DFT results

BaSr4O5 (R-3m)
functional: r²SCAN
formation energy: -2.92 eV per atom

half-Heusler ScPtSb
functional: HSE
formation energy: -1.38 eV per atom

Sc2Ti2N3 (R-3m), double counting: following, bands: r2scan, kelvin: 600
functional: r²SCAN+DMFT at 600 K
resistivity's change with a tenth of the assumed scattering rate: 86 %

Ca2InSbN4 (Pmn21)
functional: Boltzmann equation in the hybrid HSE06
share of the lattice thermal conductivity that is tunnelling between modes at 300 K by the Boltzmann equation in HSE06: 1.03 %
ratio of the best direction's lattice thermal conductivity to the worst's at 300 K by the Boltzmann equation in HSE06: 1.85
lattice thermal conductivity in HSE06 at 300 K in the worst direction: 12.6 W/(m K)
mean width of the phonons, as a share of their frequency, at 300 K by the Boltzmann equation in HSE06: 0.91 %
mean lattice thermal conductivity at 300 K by the Boltzmann equation in HSE06: 18.56 W/(m K)

Mn3Pd7 (C2/m)
functional: r²SCAN
volume: 14.9 Å³ per atom

ZnWO4 (P2/c)
functional: HSE
calculated band gap: 4.52 eV

inverse spinel NiGa2O4 (Imma)
functional: r²SCAN+U
free path beyond which half of the heat is carried at 300 K by the Boltzmann equation in r2SCAN+U: 248.3 nm
share of the heat-carrying phonons' scattering that is by four-phonon collisions at 300 K by the Boltzmann equation in r2SCAN+U: 3.0 %
share of the lattice thermal conductivity in r2SCAN+U at 300 K that is left in grains of 50 nm: 27.7 %

Zn2VO4 (Imma)
functional: r²SCAN with the gap of HSE06, with independent particles
film's extinction coefficient k at 365 nm: 0.11
film's refractive index n at 365 nm: 2.33